According to SevenNet-l3i5 (machine-learned potential), Pd (space group I4/mmm, tetragonal) has an energy relative to the hcp structure of 44.20 meV/atom.

According to PBE+D3(BJ), body-centered cubic Ag (remark: doubtful: it includes the strain energy of another functional's geometry) has an energy relative to the hcp structure of 28.01 meV/atom.